Relaxed structures from a DFT study of Fe on Si's site at the Si core of the basal 90° Shockley partial in SiC (P63mc)

They can include metastable forms and reference structures, such as a clean host or a free molecule. Learned potentials proposed many of the starting structures, and made any amorphous part.

The defect in the dipole's cell (C448FeSi447, charge -1, net moment 3 μB), relaxed in r2SCAN:
896
Lattice="19.5527 -20.1928 -1.5565 17.7566 20.1928 1.5522 0 0 12.3107" pbc="T T T"
Si 8.973 -2.386 -0.186
C 8.889 -5.503 -0.064
C 17.576 -17.963 -0.014
Si 19.366 -17.342 -0.01
C 19.455 -15.448 -0.011
Si 15.939 -14.792 -0.011
Si 21.242 -14.824 -0.012
C 15.973 -12.9 -0.011
C 21.284 -12.922 -0.014
Si 14.208 -12.27 -0.012
Si 19.512 -12.287 -0.012
Si 24.853 -12.31 -0.021
C 14.206 -10.396 -0.012
C 19.521 -10.395 -0.012
C 24.865 -10.401 -0.015
Si 12.429 -9.789 -0.015
Si 17.743 -9.764 -0.011
Si 23.083 -9.756 -0.013
Si 28.432 -9.76 -0.017
C 12.412 -7.914 -0.019
C 17.72 -7.871 -0.011
C 23.074 -7.848 -0.01
C 28.44 -7.833 -0.011
Si 8.883 -7.354 -0.036
Si 14.171 -7.281 -0.012
Si 19.49 -7.24 -0.01
Si 24.857 -7.199 -0.01
Si 30.231 -7.201 -0.019
C 14.13 -5.404 -0.009
C 19.436 -5.351 -0.007
C 24.827 -5.293 -0.005
C 30.254 -5.287 -0.023
Si 10.644 -4.887 -0.02
Si 5.407 -4.813 -0.022
Si 15.875 -4.747 -0.006
Si 21.203 -4.706 -0.009
Si 32.071 -4.682 -0.013
Si 26.618 -4.62 0.021
C 10.652 -3.055 -0.009
C 5.489 -2.926 -0.019
C 15.774 -2.856 0.001
C 21.088 -2.812 -0.009
C 32.15 -2.776 -0.017
Si 13.99 -2.253 0.003
Si 3.788 -2.238 0.01
Si 19.271 -2.198 -0.004
Si 24.669 -2.117 0.01
Si 30.349 -2.098 -0.029
C 13.786 -0.365 0.028
C 19.061 -0.313 0.001
C 36.005 -0.302 -0.004
C 26.559 -2.702 0.076
C 4.053 -0.346 0.071
Si 5.931 0.243 0.122
Si 11.993 0.229 0.071
Fe 27.275 0.394 0.332
Si 9.406 0.204 1.201
C 8.071 -3.028 1.362
Si 25.183 0.485 1.447
C 8.969 2.095 1.412
C 20.23 -17.98 1.532
C 22.12 -15.466 1.528
C 16.808 -15.429 1.527
Si 23.919 -14.852 1.521
Si 18.584 -14.807 1.527
C 13.328 -12.876 1.527
C 18.624 -12.911 1.526
C 23.954 -12.94 1.52
Si 16.857 -12.279 1.526
Si 22.178 -12.296 1.525
C 11.55 -10.407 1.526
C 16.861 -10.395 1.526
C 22.19 -10.396 1.526
C 27.539 -10.41 1.521
Si 9.773 -9.808 1.522
Si 15.085 -9.773 1.527
Si 20.408 -9.761 1.527
Si 25.76 -9.755 1.524
C 9.765 -7.941 1.51
C 15.063 -7.89 1.526
C 20.39 -7.862 1.529
C 25.76 -7.835 1.528
Si 11.529 -7.324 1.525
Si 16.824 -7.255 1.529
Si 22.167 -7.225 1.529
Si 27.546 -7.185 1.532
C 6.255 -5.456 1.515
C 11.508 -5.462 1.529
C 16.772 -5.369 1.532
C 22.118 -5.332 1.531
C 27.55 -5.27 1.543
Si 8.028 -4.877 1.456
Si 13.242 -4.786 1.529
Si 18.528 -4.725 1.532
Si 23.894 -4.676 1.531
Si 29.372 -4.643 1.528
C 2.886 -2.871 1.541
C 13.167 -2.895 1.541
C 18.413 -2.832 1.535
C 23.78 -2.783 1.533
C 29.429 -2.748 1.526
Si 6.371 -2.358 1.526
Si 11.396 -2.31 1.526
Si 16.613 -2.216 1.542
Si 21.948 -2.177 1.532
Si 33.103 -2.167 1.526
C 21.708 -0.294 1.531
C 33.348 -0.276 1.503
Si 19.908 0.327 1.54
Si 35.15 0.338 1.525
Si 29.854 0.434 1.527
C 14.385 2.178 1.55
C 19.734 2.22 1.542
Si 5.181 2.796 1.544
Si 10.754 2.758 1.515
Si 16.159 2.821 1.546
Si 21.483 2.862 1.541
Si 31.849 2.902 1.543
C 5.249 4.696 1.535
C 10.689 4.66 1.53
C 16.07 4.713 1.542
C 21.402 4.748 1.545
C 31.924 4.789 1.542
Si 7.057 5.308 1.508
Si 12.471 5.316 1.539
Si 17.842 5.354 1.542
Si 23.158 5.394 1.549
Si 28.427 5.455 1.543
C 7.078 7.229 1.526
C 12.445 7.227 1.54
C 17.799 7.25 1.543
C 23.122 7.278 1.546
C 28.428 7.325 1.542
Si 10.655 7.855 1.537
Si 16.015 7.87 1.542
Si 21.346 7.883 1.544
Si 26.653 7.912 1.547
C 10.658 9.772 1.54
C 16.007 9.765 1.543
C 21.33 9.764 1.542
C 26.644 9.777 1.537
Si 14.229 10.404 1.543
Si 19.559 10.395 1.543
Si 24.869 10.381 1.539
C 14.25 12.311 1.546
C 19.571 12.287 1.543
C 24.866 12.251 1.534
Si 16.038 12.932 1.545
Si 21.347 12.898 1.541
C 16.092 14.826 1.548
C 21.388 14.78 1.542
Si 17.888 15.451 1.549
Si 27.616 -2.066 1.614
C 11.156 -0.42 1.592
C 1.342 -0.317 1.55
C 16.395 -0.33 1.559
Si 3.149 0.302 1.567
Si 14.574 0.285 1.583
C 3.353 2.194 1.55
C 24.953 2.34 1.557
C 30.078 2.315 1.557
Si 26.708 2.943 1.569
C 26.672 4.831 1.575
C 18 17.347 1.555
Si 16.249 17.997 1.552
C 6.744 -0.523 1.758
C 28.084 -0.271 1.91
C 8.277 -0.527 2.471
Si 8.807 -2.357 2.905
Si 8.882 -7.34 3.044
C 8.878 -5.479 3.019
Si 10.617 -4.831 3.049
C 24.412 -0.247 3.017
C 30.783 -0.23 3.011
Si 32.538 0.369 3.048
Si 7.942 2.719 2.971
C 7.955 4.641 3.025
C 17.574 -17.962 3.064
Si 19.364 -17.341 3.068
C 19.453 -15.447 3.066
Si 15.951 -14.778 3.067
Si 21.24 -14.823 3.065
C 15.979 -12.893 3.067
C 21.283 -12.921 3.064
Si 14.209 -12.275 3.068
Si 19.511 -12.287 3.066
Si 24.855 -12.312 3.057
C 14.208 -10.401 3.066
C 19.52 -10.395 3.066
C 24.866 -10.401 3.063
Si 12.432 -9.793 3.063
Si 17.742 -9.765 3.067
Si 23.084 -9.757 3.065
Si 28.432 -9.759 3.062
C 12.418 -7.924 3.059
C 17.719 -7.872 3.068
C 23.074 -7.848 3.068
C 28.44 -7.832 3.071
Si 14.173 -7.282 3.063
Si 19.489 -7.241 3.068
Si 24.856 -7.201 3.067
Si 30.231 -7.2 3.072
C 14.133 -5.404 3.064
C 19.434 -5.352 3.071
C 24.826 -5.296 3.069
C 30.256 -5.284 3.079
Si 5.408 -4.819 3.064
Si 15.874 -4.745 3.071
Si 21.2 -4.708 3.07
Si 32.078 -4.688 3.072
Si 26.614 -4.622 3.075
C 5.494 -2.94 3.072
C 10.574 -2.936 3.056
C 15.771 -2.852 3.078
C 21.082 -2.816 3.071
C 32.166 -2.792 3.076
C 26.549 -2.702 3.087
Si 3.783 -2.248 3.08
Si 13.981 -2.247 3.085
Si 19.268 -2.199 3.074
Si 24.677 -2.127 3.053
Si 30.384 -2.095 3.061
C 13.701 -0.365 3.14
C 3.971 -0.35 3.109
C 19.052 -0.315 3.072
C 35.997 -0.3 3.073
Si 5.764 0.24 3.146
Si 0.499 0.322 3.092
Si 17.253 0.311 3.085
Si 22.567 0.356 3.052
C 6.068 2.131 3.067
C 11.664 2.12 3.086
C 17.075 2.205 3.082
C 22.367 2.244 3.081
C 32.707 2.262 3.075
Si 2.485 2.83 3.092
Si 13.456 2.783 3.089
Si 18.833 2.842 3.078
Si 24.097 2.911 3.095
Si 34.48 2.873 3.075
Si 29.279 3.007 3.099
C 13.379 4.681 3.08
C 18.745 4.73 3.08
C 24.039 4.789 3.096
C 29.304 4.861 3.085
Si 9.76 5.279 3.064
Si 15.16 5.335 3.082
Si 20.507 5.371 3.081
Si 25.793 5.436 3.099
Si 31.071 5.441 3.081
C 9.759 7.208 3.074
C 15.123 7.239 3.081
C 20.465 7.261 3.081
C 25.772 7.309 3.089
Si 7.978 7.863 3.068
Si 13.334 7.862 3.081
Si 18.686 7.877 3.081
Si 23.998 7.899 3.084
Si 29.31 7.919 3.081
C 13.332 9.768 3.082
C 18.672 9.765 3.081
C 23.984 9.769 3.079
Si 11.552 10.422 3.08
Si 16.899 10.4 3.081
Si 22.213 10.388 3.08
C 11.566 12.345 3.083
C 16.918 12.298 3.083
C 22.216 12.27 3.079
Si 18.698 12.918 3.083
Si 23.99 12.867 3.073
Si 13.363 12.956 3.082
C 18.751 14.808 3.086
C 13.406 14.856 3.084
Si 20.536 15.427 3.084
Si 15.215 15.471 3.086
C 15.32 17.369 3.088
Si 18.907 17.98 3.094
Si 11.823 0.22 3.187
C 27.541 2.382 3.167
Si 27.873 0.574 3.533
Si 8.339 0.213 4.293
C 8.056 -3.006 4.495
Si 29.972 0.551 4.503
C 8.796 2.081 4.502
C 20.23 -17.978 4.606
Si 22.035 -17.36 4.61
C 22.119 -15.465 4.603
C 16.807 -15.432 4.606
Si 18.584 -14.809 4.607
Si 23.919 -14.85 4.596
C 13.324 -12.885 4.606
C 18.624 -12.912 4.605
C 23.954 -12.94 4.596
Si 16.857 -12.279 4.606
Si 22.178 -12.296 4.602
C 11.551 -10.407 4.602
C 16.86 -10.395 4.606
C 22.191 -10.396 4.604
C 27.539 -10.412 4.598
Si 9.773 -9.808 4.597
Si 15.084 -9.772 4.604
Si 20.409 -9.761 4.605
Si 25.76 -9.754 4.602
C 9.766 -7.943 4.583
C 15.062 -7.888 4.604
C 20.392 -7.861 4.607
C 25.759 -7.833 4.607
Si 11.528 -7.322 4.589
Si 16.824 -7.254 4.606
Si 22.169 -7.223 4.607
Si 27.543 -7.178 4.611
C 6.256 -5.462 4.596
C 11.507 -5.456 4.582
C 16.771 -5.369 4.609
C 22.122 -5.328 4.609
C 27.532 -5.248 4.622
Si 8.02 -4.868 4.555
Si 13.248 -4.797 4.603
Si 18.527 -4.725 4.61
Si 23.901 -4.671 4.608
Si 29.334 -4.599 4.607
C 2.888 -2.865 4.62
C 13.182 -2.916 4.613
C 18.412 -2.833 4.613
C 23.802 -2.772 4.606
C 29.329 -2.627 4.606
Si 11.415 -2.364 4.626
Si 6.375 -2.299 4.608
Si 16.614 -2.216 4.617
Si 21.95 -2.173 4.606
Si 33.118 -2.17 4.605
C 1.357 -0.317 4.64
C 16.407 -0.33 4.623
C 21.695 -0.294 4.583
C 33.352 -0.278 4.6
Si 14.599 0.287 4.64
Si 19.897 0.327 4.603
Si 35.151 0.339 4.613
Si 25.114 0.382 4.615
C 3.367 2.188 4.634
C 14.401 2.181 4.623
C 19.725 2.22 4.616
C 24.962 2.283 4.639
C 30.151 2.403 4.628
Si 10.685 2.685 4.598
Si 5.201 2.782 4.627
Si 16.166 2.825 4.62
Si 21.472 2.862 4.615
Si 31.895 2.943 4.62
C 10.656 4.619 4.609
C 5.256 4.686 4.615
C 16.075 4.714 4.619
C 21.397 4.749 4.619
C 31.945 4.816 4.619
Si 7.064 5.294 4.587
Si 12.454 5.296 4.616
Si 17.845 5.356 4.619
Si 23.148 5.409 4.622
Si 28.426 5.45 4.63
C 7.08 7.221 4.603
C 12.437 7.216 4.617
C 17.801 7.251 4.62
C 23.117 7.287 4.621
C 28.427 7.321 4.623
Si 10.653 7.856 4.613
Si 16.016 7.871 4.619
Si 21.343 7.887 4.62
Si 26.651 7.913 4.624
C 10.658 9.772 4.617
C 16.007 9.766 4.62
C 21.328 9.766 4.619
C 26.644 9.776 4.615
Si 14.229 10.407 4.619
Si 19.558 10.396 4.62
Si 24.869 10.383 4.616
C 14.25 12.313 4.621
C 19.57 12.286 4.621
C 24.866 12.255 4.611
Si 16.038 12.933 4.622
Si 21.345 12.897 4.619
C 16.092 14.827 4.623
C 21.387 14.779 4.621
Si 17.888 15.452 4.625
C 18 17.35 4.631
Si 16.246 17.997 4.628
Si 27.368 -2.062 4.671
C 6.593 -0.403 4.687
Si 3.176 0.298 4.666
Si 26.674 2.978 4.676
C 26.663 4.84 4.651
C 11.026 -0.534 4.836
C 26.872 -0.237 4.84
C 9.483 -0.554 5.513
Si 8.974 -2.386 5.97
C 17.581 -17.964 6.142
Si 19.369 -17.342 6.146
C 19.456 -15.448 6.145
Si 15.939 -14.794 6.144
Si 21.243 -14.824 6.144
C 15.971 -12.902 6.143
C 21.284 -12.922 6.142
Si 14.206 -12.273 6.143
Si 19.512 -12.287 6.143
Si 24.853 -12.31 6.135
C 14.205 -10.398 6.142
C 19.521 -10.395 6.144
C 24.865 -10.401 6.14
Si 12.429 -9.788 6.141
Si 17.743 -9.764 6.144
Si 23.083 -9.756 6.143
Si 28.433 -9.762 6.137
C 12.412 -7.913 6.136
C 17.72 -7.871 6.145
C 23.074 -7.847 6.146
C 28.442 -7.836 6.143
Si 8.883 -7.354 6.12
Si 14.171 -7.281 6.143
Si 19.489 -7.24 6.146
Si 24.857 -7.199 6.146
Si 30.233 -7.204 6.135
C 8.889 -5.503 6.092
C 14.13 -5.403 6.146
C 19.435 -5.35 6.148
C 30.259 -5.29 6.13
Si 10.644 -4.887 6.136
Si 5.407 -4.813 6.133
Si 15.875 -4.746 6.149
Si 21.201 -4.706 6.147
Si 32.078 -4.687 6.141
C 10.652 -3.055 6.146
C 5.489 -2.926 6.136
C 21.083 -2.811 6.147
C 32.162 -2.784 6.137
Si 30.373 -2.104 6.126
C 24.229 -0.262 6.117
C 36.005 -0.302 6.148
C 30.666 -0.216 6.089
Si 22.489 0.349 6.136
Si 32.5 0.372 6.127
C 11.691 2.122 6.142
Si 7.953 2.723 6.09
C 7.959 4.644 6.125
Si 9.76 5.283 6.144
Si 7.978 7.863 6.145
C 24.827 -5.291 6.152
Si 26.617 -4.621 6.184
C 15.775 -2.855 6.157
C 26.56 -2.693 6.243
Si 13.99 -2.253 6.159
Si 3.787 -2.238 6.165
Si 19.267 -2.197 6.151
Si 24.64 -2.118 6.173
C 13.787 -0.365 6.183
C 4.053 -0.346 6.226
C 19.054 -0.312 6.153
Si 11.993 0.229 6.226
Si 0.494 0.323 6.166
Si 17.245 0.311 6.166
C 6.099 2.14 6.183
C 17.071 2.204 6.162
C 22.347 2.246 6.153
C 32.704 2.259 6.156
C 27.513 2.357 6.229
Si 13.469 2.795 6.153
Si 18.831 2.84 6.159
Si 24.069 2.933 6.156
Si 29.268 2.95 6.178
Si 34.482 2.869 6.158
C 13.384 4.688 6.155
C 18.744 4.729 6.159
C 24.029 4.804 6.158
C 29.294 4.825 6.169
Si 15.164 5.338 6.156
Si 20.506 5.371 6.16
Si 25.784 5.445 6.179
Si 31.063 5.427 6.159
C 9.76 7.21 6.151
C 15.125 7.24 6.157
C 20.465 7.261 6.159
C 25.769 7.314 6.166
Si 13.336 7.86 6.155
Si 18.686 7.877 6.159
Si 23.995 7.901 6.161
Si 29.31 7.922 6.159
C 13.334 9.766 6.156
C 18.672 9.765 6.159
C 23.983 9.77 6.156
Si 11.555 10.416 6.156
Si 16.899 10.4 6.159
Si 22.211 10.389 6.158
C 11.573 12.333 6.159
C 16.917 12.299 6.16
C 22.216 12.27 6.157
Si 18.698 12.919 6.16
Si 23.99 12.865 6.152
Si 13.366 12.952 6.161
C 18.751 14.81 6.163
C 13.413 14.851 6.163
Si 20.537 15.43 6.162
Si 15.219 15.469 6.164
C 15.329 17.367 6.167
Si 18.909 17.98 6.174
Si 5.93 0.243 6.277
Si 27.162 0.539 6.544
Si 9.406 0.204 7.357
C 8.071 -3.028 7.517
Si 8.028 -4.877 7.612
Si 25.071 0.536 7.578
C 8.969 2.095 7.568
C 20.231 -17.98 7.689
C 22.12 -15.467 7.684
C 16.808 -15.43 7.681
Si 23.919 -14.852 7.676
Si 18.584 -14.808 7.682
C 13.327 -12.878 7.683
C 18.624 -12.911 7.681
C 23.954 -12.94 7.676
Si 16.857 -12.28 7.681
Si 22.178 -12.296 7.68
C 11.55 -10.406 7.68
C 16.861 -10.396 7.681
C 22.19 -10.396 7.681
C 27.54 -10.411 7.676
Si 9.773 -9.807 7.678
Si 15.085 -9.774 7.681
Si 20.408 -9.761 7.683
Si 25.76 -9.756 7.679
C 9.764 -7.941 7.666
C 15.063 -7.89 7.68
C 20.39 -7.862 7.684
C 25.761 -7.836 7.683
Si 11.529 -7.324 7.681
Si 16.824 -7.254 7.684
Si 22.167 -7.225 7.685
Si 27.549 -7.192 7.686
C 6.255 -5.456 7.67
C 11.509 -5.462 7.684
C 16.772 -5.369 7.687
C 22.116 -5.332 7.687
C 27.558 -5.28 7.695
Si 13.242 -4.786 7.685
Si 18.528 -4.724 7.688
Si 23.891 -4.676 7.69
Si 29.383 -4.657 7.685
C 2.886 -2.871 7.696
C 13.168 -2.895 7.697
C 18.413 -2.831 7.692
C 23.771 -2.784 7.694
C 29.456 -2.763 7.685
Si 6.371 -2.359 7.681
Si 11.396 -2.31 7.681
Si 16.613 -2.215 7.698
Si 21.939 -2.173 7.69
Si 33.112 -2.171 7.682
C 11.156 -0.42 7.747
C 1.341 -0.316 7.706
C 16.396 -0.329 7.716
C 21.683 -0.292 7.688
C 33.36 -0.279 7.662
Si 3.148 0.302 7.723
Si 14.575 0.285 7.739
Si 19.894 0.328 7.697
Si 35.157 0.338 7.682
Si 29.932 0.394 7.677
C 3.352 2.194 7.706
C 14.386 2.178 7.706
C 19.726 2.221 7.698
C 30.087 2.29 7.711
C 24.909 2.392 7.707
Si 5.181 2.796 7.699
Si 10.754 2.757 7.67
Si 16.159 2.821 7.702
Si 21.473 2.864 7.697
Si 31.858 2.895 7.699
C 5.249 4.696 7.69
C 10.689 4.66 7.685
C 16.071 4.712 7.698
C 21.398 4.75 7.7
C 31.923 4.783 7.697
C 26.664 4.853 7.725
Si 7.057 5.308 7.663
Si 12.472 5.316 7.694
Si 17.843 5.354 7.698
Si 23.15 5.403 7.706
Si 28.426 5.46 7.703
C 7.078 7.228 7.681
C 12.445 7.226 7.695
C 17.8 7.25 7.698
C 23.119 7.284 7.701
C 28.426 7.327 7.697
Si 10.656 7.854 7.692
Si 16.015 7.87 7.698
Si 21.344 7.886 7.699
Si 26.651 7.918 7.702
C 10.659 9.771 7.695
C 16.007 9.765 7.698
C 21.328 9.765 7.697
C 26.644 9.78 7.692
Si 14.229 10.404 7.697
Si 19.558 10.396 7.698
Si 24.867 10.382 7.694
C 14.25 12.31 7.699
C 19.571 12.287 7.699
C 24.865 12.251 7.689
Si 16.038 12.931 7.7
Si 21.346 12.898 7.696
C 16.093 14.825 7.702
C 21.387 14.781 7.697
Si 17.888 15.451 7.703
C 18.001 17.347 7.709
Si 16.25 17.996 7.706
Si 27.66 -2.096 7.756
Si 26.663 2.995 7.758
C 6.744 -0.523 7.913
C 28.176 -0.244 7.864
C 8.277 -0.527 8.626
Si 8.807 -2.357 9.06
Si 7.942 2.719 9.126
C 17.572 -17.963 9.222
Si 19.363 -17.341 9.225
C 19.452 -15.448 9.222
Si 15.949 -14.78 9.221
Si 21.24 -14.823 9.221
C 15.979 -12.894 9.221
C 21.282 -12.921 9.219
Si 14.21 -12.273 9.222
Si 19.511 -12.287 9.221
Si 24.855 -12.312 9.212
C 14.208 -10.399 9.22
C 19.52 -10.395 9.222
C 24.866 -10.402 9.218
Si 12.432 -9.793 9.219
Si 17.742 -9.765 9.222
Si 23.084 -9.757 9.22
Si 28.433 -9.761 9.218
C 12.418 -7.924 9.214
C 17.719 -7.872 9.223
C 23.074 -7.849 9.223
C 28.442 -7.836 9.226
Si 8.882 -7.34 9.2
Si 14.173 -7.282 9.218
Si 19.489 -7.24 9.224
Si 24.857 -7.202 9.223
Si 30.233 -7.205 9.228
C 8.878 -5.479 9.175
C 14.133 -5.404 9.219
C 19.434 -5.351 9.226
C 24.828 -5.297 9.223
C 30.261 -5.292 9.236
Si 5.407 -4.819 9.22
Si 10.617 -4.831 9.204
Si 15.874 -4.745 9.226
Si 21.201 -4.706 9.227
Si 32.083 -4.694 9.228
Si 26.62 -4.63 9.219
C 5.494 -2.94 9.228
C 10.574 -2.936 9.211
C 15.771 -2.851 9.234
C 21.082 -2.814 9.23
C 32.18 -2.8 9.232
C 26.567 -2.719 9.211
Si 3.782 -2.248 9.235
Si 13.981 -2.247 9.241
Si 19.268 -2.198 9.233
Si 24.686 -2.113 9.201
Si 30.405 -2.11 9.227
C 19.054 -0.314 9.235
C 35.997 -0.3 9.234
C 24.376 -0.234 9.159
C 30.81 -0.246 9.18
Si 0.499 0.321 9.25
Si 17.254 0.312 9.245
Si 22.555 0.358 9.205
Si 32.552 0.363 9.213
C 6.068 2.13 9.222
C 11.664 2.12 9.241
C 17.075 2.205 9.239
C 22.355 2.248 9.237
C 32.712 2.258 9.231
Si 2.486 2.83 9.248
Si 13.457 2.783 9.245
Si 18.833 2.842 9.237
Si 34.483 2.872 9.231
Si 29.274 2.997 9.246
C 7.955 4.641 9.181
C 13.379 4.681 9.235
C 18.745 4.73 9.237
C 29.302 4.854 9.235
Si 9.76 5.279 9.219
Si 15.161 5.335 9.237
Si 20.507 5.371 9.239
Si 31.069 5.438 9.237
C 9.759 7.207 9.229
C 15.124 7.239 9.237
C 20.465 7.262 9.238
C 25.769 7.318 9.242
Si 7.978 7.863 9.223
Si 13.335 7.861 9.236
Si 18.686 7.877 9.237
Si 23.995 7.902 9.241
Si 29.311 7.921 9.237
C 13.333 9.767 9.237
C 18.672 9.765 9.237
C 23.982 9.771 9.235
Si 11.553 10.42 9.235
Si 16.899 10.4 9.237
Si 22.211 10.39 9.236
C 11.568 12.342 9.238
C 16.917 12.298 9.239
C 22.216 12.271 9.235
Si 18.698 12.918 9.239
Si 23.99 12.867 9.228
Si 13.364 12.953 9.238
C 18.751 14.809 9.241
C 13.41 14.852 9.239
Si 20.536 15.427 9.239
Si 15.218 15.469 9.241
C 15.326 17.367 9.243
Si 18.907 17.98 9.249
C 13.701 -0.365 9.296
C 3.971 -0.35 9.265
Si 5.764 0.24 9.301
Si 11.823 0.22 9.342
C 27.527 2.379 9.29
Si 24.077 2.931 9.26
C 24.031 4.805 9.254
Si 25.785 5.449 9.26
Si 27.852 0.555 9.563
Si 8.339 0.213 10.448
Si 29.937 0.549 10.638
C 9.765 -7.944 10.739
Si 11.528 -7.322 10.744
C 11.507 -5.457 10.737
Si 8.02 -4.868 10.711
C 8.056 -3.007 10.651
Si 25.149 0.392 10.743
C 8.796 2.081 10.657
Si 7.064 5.294 10.742
C 20.229 -17.978 10.762
Si 22.035 -17.36 10.766
C 22.119 -15.465 10.758
C 16.805 -15.432 10.761
Si 18.582 -14.809 10.762
Si 23.919 -14.85 10.751
C 13.33 -12.878 10.761
C 18.624 -12.912 10.761
C 23.953 -12.94 10.751
Si 16.857 -12.279 10.761
Si 22.178 -12.296 10.757
C 11.551 -10.407 10.758
C 16.86 -10.395 10.761
C 22.19 -10.396 10.759
C 27.539 -10.412 10.753
Si 9.774 -9.809 10.753
Si 15.084 -9.772 10.76
Si 20.409 -9.76 10.76
Si 25.76 -9.755 10.757
C 15.062 -7.888 10.759
C 20.392 -7.86 10.762
C 25.76 -7.834 10.762
Si 16.824 -7.254 10.761
Si 22.17 -7.222 10.762
Si 27.544 -7.179 10.764
C 6.256 -5.462 10.752
C 16.772 -5.369 10.765
C 22.125 -5.326 10.764
C 27.533 -5.254 10.772
Si 13.248 -4.797 10.759
Si 18.527 -4.725 10.766
Si 23.906 -4.668 10.762
Si 29.334 -4.601 10.759
C 2.888 -2.865 10.776
C 13.182 -2.916 10.768
C 18.412 -2.833 10.77
C 23.813 -2.767 10.758
C 29.331 -2.635 10.752
Si 11.415 -2.364 10.781
Si 6.375 -2.299 10.763
Si 16.614 -2.216 10.773
Si 21.961 -2.172 10.763
Si 33.117 -2.17 10.766
Si 27.36 -2.058 10.805
C 6.593 -0.403 10.843
C 1.357 -0.317 10.797
C 16.408 -0.33 10.781
C 21.715 -0.292 10.751
C 26.839 -0.288 10.79
C 33.349 -0.278 10.769
Si 3.176 0.297 10.822
Si 14.599 0.287 10.797
Si 19.909 0.327 10.767
Si 35.148 0.339 10.776
C 3.367 2.188 10.79
C 14.401 2.181 10.779
C 19.729 2.22 10.776
C 24.965 2.289 10.777
C 30.144 2.398 10.772
Si 10.685 2.685 10.754
Si 5.201 2.782 10.783
Si 16.167 2.824 10.777
Si 21.476 2.862 10.777
Si 31.887 2.939 10.771
Si 26.688 2.97 10.84
C 10.656 4.619 10.765
C 5.256 4.686 10.77
C 16.075 4.714 10.775
C 21.399 4.749 10.779
C 26.664 4.845 10.79
C 31.944 4.814 10.772
Si 12.454 5.296 10.771
Si 17.845 5.356 10.776
Si 23.151 5.408 10.787
Si 28.427 5.451 10.785
C 7.081 7.221 10.758
C 12.437 7.215 10.772
C 17.801 7.251 10.776
C 23.118 7.287 10.781
C 28.428 7.323 10.776
Si 10.654 7.855 10.769
Si 16.016 7.871 10.775
Si 21.344 7.887 10.778
Si 26.652 7.912 10.781
C 10.658 9.771 10.772
C 16.007 9.766 10.775
C 21.328 9.766 10.775
C 26.644 9.776 10.771
Si 14.23 10.406 10.775
Si 19.558 10.395 10.776
Si 24.869 10.383 10.772
C 14.25 12.313 10.777
C 19.57 12.286 10.777
C 24.866 12.255 10.766
Si 16.038 12.932 10.778
Si 21.345 12.897 10.775
C 16.092 14.826 10.78
C 21.387 14.779 10.776
Si 17.888 15.452 10.781
C 18 17.35 10.788
Si 16.247 17.996 10.785
C 11.025 -0.534 10.992
C 9.483 -0.554 11.668
Si 7.953 2.723 12.245
C 24.305 -0.253 12.28
C 30.609 -0.206 12.25
Si 0.493 0.323 12.323
Si 17.248 0.311 12.323
Si 22.535 0.354 12.299
Si 32.471 0.377 12.287
C 6.099 2.14 12.338
C 11.691 2.121 12.297
C 17.073 2.204 12.319
C 22.364 2.245 12.313
C 32.693 2.261 12.311
C 27.538 2.405 12.349
Si 13.468 2.795 12.308
Si 18.834 2.839 12.316
Si 24.1 2.91 12.313
Si 34.474 2.869 12.314
Si 29.254 2.967 12.32
C 7.959 4.644 12.28
C 13.384 4.688 12.311
C 18.745 4.728 12.315
C 24.04 4.788 12.319
C 29.309 4.846 12.318
Si 9.76 5.283 12.299
Si 15.163 5.339 12.312
Si 20.507 5.37 12.317
Si 25.797 5.43 12.336
Si 31.067 5.436 12.313
C 9.76 7.21 12.306
C 15.125 7.24 12.313
C 20.465 7.26 12.316
C 25.773 7.306 12.322
Si 7.978 7.863 12.301
Si 13.335 7.86 12.31
Si 18.686 7.877 12.315
Si 23.999 7.898 12.318
Si 29.312 7.92 12.314
C 13.334 9.765 12.312
C 18.672 9.765 12.315
C 23.985 9.768 12.312
Si 11.555 10.416 12.313
Si 16.899 10.4 12.315
Si 22.213 10.388 12.313
C 11.573 12.332 12.317
C 16.917 12.299 12.316
C 22.217 12.269 12.312
Si 18.698 12.919 12.316
Si 23.991 12.864 12.307
Si 13.366 12.952 12.318
C 18.751 14.81 12.319
C 13.413 14.85 12.322
Si 20.537 15.43 12.318
Si 15.219 15.469 12.321
C 15.328 17.367 12.325
Si 18.909 17.98 12.33
